First-principles data

At the GGA-PBEsol level, strontium orthosilicate (Sr2SiO4) (P21/m) (remark: doubtful) shows a hole effective mass (harmonic mean over directions) of 3.103 m0.
At the HSE level, ordered Ti2CS0.5Se0.5 (11-20) (P-6m2) (8.0 Å film) (remark: doubtful: it includes the strain energy of another functional's geometry) shows a surface energy σ of 2.2 J m-2.
At the HSE level, a Cu(Si) center in Al2SiO5 (Pnnm) (1 in 4) shows a theoretical max. energy gap near EF of 3.948 eV, a theoretical energy gap between occupied and unoccupied states of 1.778 eV, a total magnetic moment per cell of 3 Bohr magnetons and a maximum local spin moment of 1.158 Bohr magnetons. Experimentally, undoped Al2SiO5 (andalusite, Pnnm) has a band gap of 9.2 eV (300 K, normal-incidence specular reflectance).
At the HSE level, WAlO4 (P-3m1) shows a heat of formation of -2.1 eV atom⁻¹.
At the GGA-PBEsol level, HfTaSi2C4 (P3m1) shows an elastic tensor component C33 of 374.7 GPa, an elastic tensor component C44 of 23.75 GPa, a Poisson's ratio (Hill) of 0.359, an isotropic aggregate VP of 5.949 km s⁻¹, a polycrystalline transverse sound velocity of 2.787 km s⁻¹ and a Debye temperature from elastic constants of 402.3 K.
According to r²SCAN, a Va(Ca) (q = 0) center in CaZn4Al2 (I4/mmm) (28-atom cell) has a near-Fermi-level density of states (DOS, window half-width ≈ 0.4 eV) of 0.311 states/eV per atom.
At the r²SCAN level, FePt9Cu2 (P4/mmm) (remark: not the ground state) shows a near-Fermi-level density of states (DOS, window half-width ≈ 0.4 eV) of 0.812 states/eV per atom, a spin polarization ratio near the Fermi energy of -9.17 % and a maximum local spin moment of 3.565 Bohr magnetons.
According to GGA-PBEsol, Sn4Pb3GeSe2Te6 (Pm) has a heat of formation of -0.3 eV atom⁻¹.
At the TASK level, ZrRh6Ge4 (P-6m2) shows a near-Fermi-level density of states (DOS, window half-width ≈ 0.4 eV) of 0.416 states/eV per atom.
According to TM, a Hf(Ta) center (next to 4 Ta and 4 W) in Ta4W3 (R-3m) (1 in 16) has a near-Fermi-level density of states (DOS, window half-width ≈ 0.4 eV) of 0.858 states/eV per atom.
At the OFR2 level, ordered Ta0.6Nb0.4N (P-6m2) (remark: doubtful: it includes the strain energy of another functional's geometry) shows a heat of formation of -1.4 eV atom⁻¹.
At the GGA-PBEsol level, a Va(Y) (q = 0) center in Y2HfPt3Si4 (P-4m2) (30-atom cell, from the pure elements) shows a formation energy of 4.4 eV.
At the PET-MAD-S 1.6 (machine-learned potential) level, the (100) surface of Y2Al3Si2 (C2/m) (9.9 Å film) shows a surface energy σ of 1.2 J m-2.
At the GGA-PBEsol level, Zr3Nb2TaGe4 (P2/m) shows a heat of formation of -0.7 eV atom⁻¹.
According to HSEsol, a F(O) center (site 2 of 2) in a sheet of molybdenum dichloride dioxide (MoO2Cl2) (1 in 8) has a theoretical max. energy gap near EF of 1.532 eV, a theoretical energy gap between occupied and unoccupied states of 1.532 eV and a total magnetic moment per cell of 1 Bohr magnetons.
At the r²SCAN-L level, Ti2MnIn (P4/mmm) (remark: doubtful: it includes the strain energy of another functional's geometry) shows a heat of formation of -0.2 eV atom⁻¹.
At the OFR2 level, RuPd2Ni3GeSi2 (Amm2) shows a volume per atom of 12 A^3/atom.
According to GGA-PBEsol, a Va(Al) (q = 0) center in a sheet of CoAlCl6 (32-atom cell) (remark: doubtful) has an ionization potential of 6.9 eV.
According to N12, PtCu5Ni (P1) (remark: doubtful: it includes the strain energy of another functional's geometry) has a PtNi6–PtCu6 mixing energy (R-3 endmembers as reference) of -1.240 meV per atom.
At the GW (G0W0 from r²SCAN) level, a Va(Al) (q = 0) center in CaAl2S2Se2 (Cccm) (56-atom cell) (remark: doubtful) shows a theoretical max. energy gap near EF of 1.645 eV.
At the TM level, an Au(Ca) center in calcium oxide (CaO) (1 in 16) shows a substitutional energy of 7.0 eV.
According to r²SCAN, MnPt2Zn8 (0 1 0) (Immm) (10.5 Å film) (remark: not the ground state; doubtful) has a spin polarization ratio near the Fermi energy of -5.92 %.
At the r²SCAN level, WCo5Al4 (1 1 0) (P4/mmm) (5.9 Å film) shows an avg. NN distance rNN of 2.426 Å, a height difference between the highest and lowest nuclei in the film of 4.216 Å and a min. internuclear distance of 2.388 Å.
At the GGA-PBEsol level, a Pt(Au) center (3-fold site) in Sr3Au4Al2 (C2/m) (1 in 12) shows a substitutional energy of -0.5 eV.
According to HSE, a sheet of Ga3SeS2 (remark: doubtful) has an electron affinity (EA) of 3.4 eV.
At the GGA-PBEsol level, a Va(O) (q = 0) center (next to 2 Cd and 4 Mg) in ordered Mg0.5Cd0.5O (Pmmn) (32-atom cell, from the pure elements) shows a formation energy of 4.3 eV.
At the GGA-PBEsol level, In substituting for Mg in Mg2MoPd9 (P4/mmm) (1 in 8) shows a near-Fermi-level density of states (DOS, window half-width ≈ 0.4 eV) of 0.751 states/eV per atom.
According to TASK, a (100) slab of Rb2AuCuTe2 (about 8 Å thick (on the ordered crystal's own axes), with Tl for the outermost Rb) has an ionization potential of 4.6 eV.
At the LAK level, a C(Ge) (q = 0) center (1-fold site) in ordered Ge0.75Si0.25C (Pm) (32-atom cell) shows a near-Fermi-level density of states (DOS, window half-width ≈ 0.4 eV) of 0.202 states/eV per atom.
According to OFR2, a Nb(Pd) center in palladium (Pd) (1 in 27) has a near-Fermi-level density of states (DOS, window half-width ≈ 0.4 eV) of 1.423 states/eV per atom.
At the r²SCAN level, V4N3 (Fmmm) shows a volume per atom of 9 A^3/atom.
At the HSE06+D3(BJ) level, a Va(I) (q = 0) center (next to 2 Zn) in ordered Cd0.5Zn0.5I2 (P-4m2) (24-atom cell) shows a theoretical max. energy gap near EF of 1.914 eV and a theoretical energy gap between occupied and unoccupied states of 0.000 eV.